Simulation summary

Formula; System; Theory; Remark; Result
InGaZnO4 in a low-density amorphous state at 4.75 g/cm³; "O atom (bonded to 1 Ga and 2 Zn; 3.80 Å from the defect) at an O vacancy holding two H (charge +2; as one H on metal and a hydroxyl; the missing O was bonded to 2 In and 1 Ga; nearest metals Ga at 1.7 Å, In at 2.0 Å, In at 2.4 Å, Ga at 3.3 Å and Zn at 3.8 Å)"; HSE06 on r²SCAN geometries; "such values missed their lab check; a learned potential made the glass; the sign means little, as η is near 1"; quadrupole coupling C_Q of ¹⁷O -3.95 MHz
bare (100) face of TiN; "surface Ti atom (bonded to 5 N, and to O of the adsorbate; 0.2 Å above the adsorbate-free surface's top heavy atom) beside intact adsorbed butanal, coverage = 0.86/nm2"; RPBE ΔSCF on r²SCAN+rVV10 geometries; its lab check passed, but had no case like this; core-level Ti 2p3/2 binding-energy shift (relative to the substrate's own line) 0.65 eV
w-AlN; hafnium incorporated on the aluminum sublattice, charge state +1, free-carrier scattering neglected, defect concentration 1 × 10²⁰ cm⁻³, directionally averaged; HSE06 (partly with r²SCAN force constants) + T-matrix and Boltzmann transport; "the same calculation in r2SCAN missed its lab check on dopants that give free carriers; the defect's scattering is probably a little low"; "reduction of the lattice thermal conductivity at 300 K 67 %; added thermal resistivity at 300 K 5.9 m K/kW"
oxygen vacancy near the a-HfO2/a-InGa3Zn2O8 interface; 2.6 Å into the amorphous InGa3Zn2O8 from interface 2, total charge +2, reaction: H in the O vacancy + H on a nearby anion → the vacancy + H2; r²SCAN; "one path at one site in one model; not checked against measurements"; reverse barrier 0.22 eV
bare Pt(111) surface; "C atom (in C2H6N; bonded to 3 H and N; one of 2 alike) of the adsorbed product of the step SiMe3(NMe2) → SiMe3* + NMe2*, coverage = 0.94/nm2"; r²SCAN on r²SCAN+rVV10 geometries; "the program warned about the relaxation's electronic state; the product may have lower forms"; "Bader charge of C (ground state) 0.33 e; Bader charge of C (with the core hole, counting its charge) -0.77 e; adsorbate's gain of Bader electrons with the core hole (which overstates the charge transfer) 0.57; range of the initial-state C 1s shifts over the like atoms (highest less lowest) 0.06 eV"
monoclinic Ga2O3; platinum in an interstitial position, ground-state configuration along the migration path; HSE; not checked against measurements; "lowest principal value of the elastic dipole (positive if it expands the crystal) (charge 0) 15.5 eV; middle principal value of the elastic dipole (positive if it expands the crystal) (charge 0) 21.1 eV; highest principal value of the elastic dipole (positive if it expands the crystal) (charge 0) 27.1 eV"
adlayer of EtCp on Ni-terminated δ-Ni2Si(100) (axes b < a < c); A = 1.05 nm²; rev-vdW-DF2; -; "work function (1.0 per nm²) 4.28 eV; mean Bader charge per adsorbate (1.0 per nm²) -0.23 e; work function (1.9 per nm²) 3.81 eV; mean Bader charge per adsorbate (1.9 per nm²) -0.31 e; work function (2.9 per nm²) 4.22 eV; mean Bader charge per adsorbate (2.9 per nm²) -0.28 e"
the gas-phase reaction Ge(NMe2)2(OiPr)2 → Ge(NMe2)2(OiPr) + OiPr; -; a collision-limit estimate on r²SCAN-D4//PBE0-D3(BJ); not checked against measurements; "log10 of an upper bound on the high-pressure rate constant in s⁻¹ (200 °C) -17.6; log10 of an upper bound on the high-pressure rate constant in s⁻¹ (300 °C) -10.8; log10 of an upper bound on the high-pressure rate constant in s⁻¹ (400 °C) -6.0"